DFT results

K2NiF4-type La2CoO4 by r²SCAN+U -> net spin moment 0.00 μ_B/atom
C12H8O2N4 in C2/m by r²SCAN+rVV10 -> conduction-band effective mass 4.70 mₑ